First-principles data

orthorhombic ordered Mg0.25Cd0.75As2 [C222] by PET-OMAD-S (machine-learned potential) => energy of formation -0.11 eV per atom
HfAuIn [F-43m] by RPA@r²SCAN => energy of formation -0.41 eV per atom
orthorhombic Mn3Ni2 [Immm] by DFT (PBEsol) => energy of formation 0.06 eV per atom
hexagonal ScPdAg [P6_3/mmc] by DFT (r2SCAN) => energy of formation -0.59 eV per atom
rhombohedral NiMo3Se8 [R-3] by DFT (r2SCAN) (remark: doubtful) => energy of formation -0.33 eV per atom
cubic Ag3AsSe4 [P-43m] by SevenNet-0 (machine-learned potential) => energy of formation -0.09 eV per atom
triclinic ZnInGaTeS3 [P1] by DFT (r2SCAN) => energy of formation -0.75 eV per atom
monoclinic AgGa2S3I [Cm] by MACE-MPA-0+D3(BJ) (machine-learned potential) => energy of formation -0.65 eV per atom
tetragonal Mg3TiPd4 [P4/mmm] by DFT (r2SCAN) => energy of formation -0.68 eV per atom
trigonal Mo3SnS7Se [P3m1] by vdW-DF-cx => energy of formation -0.80 eV per atom
NbMo3Ru4 [P-6m2] by hybrid DFT (HSE06) => energy of formation 0.09 eV per atom
hexagonal BaAl2Sn3 [P6/mmm] by WC (remark: doubtful: it includes the strain energy of another functional's geometry) => energy of formation -0.17 eV per atom
Mg2Mn3O8 [P63mc] by DFT (r2SCAN) (remark: doubtful: the cells may differ in a second way, such as a distortion that only some of them made, so their differences needn't come from the stated change) => energy of formation -2.34 eV per atom
Ti3Co2PtGe3 [R32] by DFT (r2SCAN) => energy of formation -0.60 eV per atom
K2Na2Mg3ZnP4 [Fmm2] by mBEEF => energy of formation -0.68 eV per atom
cubic CoPdAs [F-43m] by PET-OMat-S (machine-learned potential) => energy of formation -0.13 eV per atom
hexagonal BaNiS3 [P6_3/mmc] by DFT (PBEsol) => energy of formation -1.00 eV per atom
tetragonal Cu2O [P4_32_12] by hybrid DFT (HSE06) (remark: doubtful: it includes the strain energy of another functional's geometry) => energy of formation -0.35 eV per atom [experiment: Cu2O (Pn-3m): formation enthalpy = -169 kJ/mol (298 K)]
tetragonal CaAg3Si [I4mm] by PET-OMat-S (machine-learned potential) => energy of formation -0.19 eV per atom
hexagonal Y3CuPd2In3 [P-6] by DFT (PBEsol) => energy of formation -0.72 eV per atom
P4Se3O4 [Amm2] by DFT (r2SCAN) => energy of formation -0.58 eV per atom
tetragonal Rh4Fe [I4/m] by r²SCAN+rVV10 (remark: not the ground state) => energy of formation -0.06 eV per atom
Zr2SnS2Se4 [P3m1] by HSE06+D3(BJ) => energy of formation -1.26 eV per atom
hexagonal CaPtP [P-6m2] by PET-OMat-S (machine-learned potential) => energy of formation -1.12 eV per atom